Q: What does HSE06 on r2SCAN+rVV10 geometries give for 1L-GaS on polar 1L-Ga₂Te₃ (α-In₂Se₃ type) (2×2 on √3×√3R30° cells, polar layer strained, change on switching the dipole from away from GaS to toward it) (remark: not checked against measurements)?
A: The CBO change (GaS minus polar layer) is -0.884 eV and the change in the atom-averaged electrostatic potential difference V(GaS) − V(polar layer) is 0.851 V.